Simulation summary

Cd₃Hg₂STe₄(11-20) surface (space group R3m, rhombohedral), 6.8 Å film / HSE06 hybrid DFT / computed min. direct gap: 1.917 eV
Ag2GeO3 (space group Cmc21), (100) surface, 9.7 Å film / DFT (PBEsol) / ionization energy: 5.6 eV
Fe6Co3Pt4Ni3 (space group Cmmm), Al substituting for Fe (next to 2 Co, 4 Fe, 2 Ni and 4 Pt), 1 in 12 / HSE06 hybrid DFT / D(E) averaged from about 0.4 eV below to about 0.4 eV above EF: 0.275 states/eV per atom / near-EF spin polarization: -41.12 % / total magnetization of the cell: 54.92 Bohr magnetons / maximum site-projected spin moment: 3.449 Bohr magnetons
TiMnRuSn(110) surface (space group F-43m, cubic), 4.3 Å film / PBEsol+SOC (remark: doubtful) / surface formation energy: 1.8 J/m^2
Y₂Pt₃PdGa₂ (space group P3m1, trigonal), neutral Gaᵢ, 32-atom cell, from the pure elements / MACE-MPA-0 (machine-learned potential) / ΔEf: 0.1 eV
BaNiSnGe₂ (space group Fmm2, orthorhombic) / PBEsol+DMFT / highest long-lived on-site d-electron moment in the paramagnetic (PM) phase: 0.046 Bohr magnetons / largest equal-time local magnetic moment of any d shell: 0.973 Bohr magnetons / mass enhancement factor: 1.117
CaLa₂Bi₉ (space group P4/mmm, tetragonal), neutral Biᵢ, 24-atom cell / r2SCAN meta-GGA / max. displacement of host atoms: 1.028 angstrom
KGdS₂(11-20) surface (space group R-3m, rhombohedral), 8.1 Å film / r2SCAN meta-GGA / maximum site-projected spin moment: 7.002 Bohr magnetons
VTi₃C₃N(11-20) surface (space group R3m, rhombohedral), 6.0 Å film / MS-B86bl / computed electronic band gap: 0.0 eV
Sr₂CaV₂O₇ (space group Amm2, orthorhombic) / PET-OMAD-S (machine-learned potential) / Voigt–Reuss–Hill shear modulus: 82.22 GPa / Hill-averaged Young's modulus: 210.7 GPa / highest phonon frequency at q = 0 for the cell used in the calculation: 770.9 1/cm / Poisson's ratio from the Hill-averaged bulk and shear moduli: 0.281 / aggregate compressional wave velocity VP: 7.323 km/s / transverse wave speed cT in a polycrystalline solid: 4.039 km/s
Ca₂PtPd (space group P4/mmm, tetragonal), Zn_Pd, 1 in 8 / SevenNet-0 (machine-learned potential) / substitution energy: 0.6 eV
SrMg₂AuGa (space group I4mm, tetragonal), neutral V_Ga, 25-atom cell, from the pure elements / DFT (PBEsol) / ΔEf: 1.0 eV
Lu2C3N6 (space group R32), Ge substituting for N, 1 in 18 / r2SCAN meta-GGA / total magnetization of the cell: 1 Bohr magnetons / maximum site-projected spin moment: 0.103 Bohr magnetons
Sc₆PtSe₅ (space group C2/m, monoclinic), neutral V_Se (site 3 of 3), 36-atom cell / r2SCAN meta-GGA / D(E) averaged from about 0.4 eV below to about 0.4 eV above EF: 0.502 states/eV per atom
hexagonal TbH3O3 (space group P63/m), (0001) surface, 7.0 Å film / r2SCAN meta-GGA / conduction band minimum below the vacuum level: 1.7 eV
Ba₃SrMg₄ (space group P4/mmm, tetragonal), neutral Ba_Mg (14-fold site), 32-atom cell / r2SCAN meta-GGA / D(E) averaged from about 0.4 eV below to about 0.4 eV above EF: 0.949 states/eV per atom